DFT results

- outward diffusion of P at the Si-terminated tetragonal MoSi2(112) surface, 1.2 P atoms/nm², from its most stable site 2.15 to 4.3 Å deep to that up to 2.15 Å deep: BEEF-vdW on rescaled rev-vdW-DF2 geometries (remark: not checked against measurements; metastable, as a structure with a displaced host atom lies over 1 eV lower; the saddle leads to a state with a displaced host atom; not the effective barrier, as the route passes a lower minimum that would trap the atom) ETS − EIS without zero-point energy 0.15 eV
- inward diffusion of C at the Ni/Si-terminated NiSi(111) surface, axes b < a < c, 1.3 C atoms/nm², from its most stable site up to 2.15 Å deep to that 2.15 to 4.3 Å deep: BEEF-vdW on rescaled rev-vdW-DF2 geometries (remark: not checked against measurements; a host atom moved far off its site; not the effective barrier, as the route passes a lower minimum that would trap the atom) ETS − EIS without zero-point energy 1.24 eV
- out-diffusion of hydrogen at the (100) face of rhodium, H coverage 10.4 atoms/nm² (6 per cell), most weakly bound atom moving from its most stable subsurface site (depth ≤ 2.15 Å) to its most stable surface site, the rest staying adsorbed: rev-vdW-DF2 (remark: not checked against measurements; the saddle leads to a state with another adatom moved; not the effective barrier, as the route passes a lower minimum that would trap the atom) ETS − EIS without zero-point energy 0.22 eV
- outward N diffusion at NiAl(100) (Al-terminated), N coverage 10.6 atoms/nm² (7 per cell), most weakly bound atom moving from its most stable subsurface site (depth ≤ 2.15 Å) to its most stable surface site, the rest staying adsorbed: BEEF-vdW on rescaled rev-vdW-DF2 geometries (remark: not checked against measurements; metastable, as a structure with another adatom moved lies lower; not the effective barrier, as the route passes a lower minimum that would trap the atom) ETS − EIS without zero-point energy 2.99 eV
- bulkward diffusion of H at ε-TaN(10-11) (N termination), 1.2 H atoms/nm², from the lowest-energy site within 2.15 Å below the surface to the lowest-energy site at a depth of 2.15–4.3 Å: r2SCAN+rVV10 on rescaled rev-vdW-DF2 geometries (remark: not checked against measurements; the saddle leads to a state with a displaced host atom; not the effective barrier, as the route passes a lower minimum that would trap the atom) ETS − EIS without zero-point energy 1.41 eV
- outward diffusion of Cl at the Si-terminated tetragonal WSi2(112) surface, 1.2 Cl atoms/nm², from its most stable site 2.15 to 4.3 Å deep to that on the surface: rev-vdW-DF2 (remark: not checked against measurements; metastable, as a structure with a displaced host atom lies lower; the saddle leads to a state with a displaced host atom; not the effective barrier, as the route passes a lower minimum that would trap the atom) ETS − EIS without zero-point energy 0.15 eV
- O diffusion into the Co/Si-terminated CoSi(100) surface, weakest-bound of 4 O adatoms per supercell (5.1 atoms/nm²), from its preferred subsurface site in the top 2.15 Å to its preferred site 2.15 to 4.3 Å below the surface, others still adsorbed: r2SCAN+rVV10 on rescaled rev-vdW-DF2 geometries (remark: not checked against measurements; the slab may have a lower magnetic state; magnetic, but relaxed without spin; not the effective barrier, as the route passes a lower minimum that would trap the atom) ETS − EIS without zero-point energy 2.51 eV
- outward S diffusion at NbSi2(10-12) (Si-terminated), S areal density 1.0 nm⁻², from the energetically preferred site 2.15–4.3 Å below the surface to that in the top 2.15 Å: BEEF-vdW on rescaled rev-vdW-DF2 geometries (remark: not checked against measurements; metastable, as a structure with a displaced host atom lies over 1 eV lower; the saddle leads to a state with a displaced host atom; not the effective barrier, as the route passes a lower minimum that would trap the atom) ETS − EIS without zero-point energy 0.14 eV
- out-diffusion of nitrogen at the (100) face of iridium, N_sub → N_ads at 1.7 atoms nm⁻², minimum-energy sites, subsurface site taken within the first 2.15 Å: RPBE on rescaled rev-vdW-DF2 geometries (remark: not checked against measurements; the real surface reconstructs, unlike this one; not the effective barrier, as the route passes a lower minimum that would trap the atom) ETS − EIS without zero-point energy 0.21 eV
- outward diffusion of F at the Pd(111) surface, the most weakly bound atom of an adsorbed layer of 10.1 F atoms/nm² (6 per cell), with the others left on the surface, from its most stable site up to 2.15 Å deep to that on the surface: BEEF-vdW on rescaled rev-vdW-DF2 geometries (remark: not checked against measurements; a host atom moved far off its site; metastable, as a structure with a displaced host atom lies lower; the saddle leads to a state with a displaced host atom; not the effective barrier, as the route passes a lower minimum that would trap the atom) ETS − EIS without zero-point energy 0.02 eV
- inward diffusion of H at the TiN(100) surface, the most weakly bound atom of an adsorbed layer of 9.8 H atoms/nm² (7 per cell), with the others left on the surface, from its most stable site on the surface to that up to 2.15 Å deep: RPBE on rescaled rev-vdW-DF2 geometries (remark: not checked against measurements; metastable, as a structure with two adatoms bonded lies lower; the saddle leads to a state with another adatom moved; not the effective barrier, as the route passes a lower minimum that would trap the atom) ETS − EIS without zero-point energy 1.56 eV
- inward diffusion of N at the Si/Ti-terminated Ti5Si3(0001) surface, the most weakly bound atom of an adsorbed layer of 10.4 N atoms/nm² (5 per cell), with the others left on the surface, from its most stable site on the surface to that up to 2.15 Å deep: RPBE on rescaled rev-vdW-DF2 geometries (remark: not checked against measurements; metastable, as a structure with one of the layer's atoms under the surface lies lower; the highest saddle may be that of a move along the surface; not the effective barrier, as the route passes a lower minimum that would trap the atom) ETS − EIS without zero-point energy 0.05 eV